HSE06 + spin-orbit coupling gives mobile holes (h⁺) in LaYCu$_{2}$O$_{4}$ [P$\bar{3}$m1] a Seebeck coefficient at 300 K (doping 1e+18 per cm³) of 763 μV/K, a Seebeck coefficient at 300 K (doping 1e+19 per cm³) of 565 μV/K, a Seebeck coefficient at 300 K (doping 1e+20 per cm³) of 366 μV/K and a Seebeck coefficient at 300 K (doping 1e+21 per cm³) of 172 μV/K.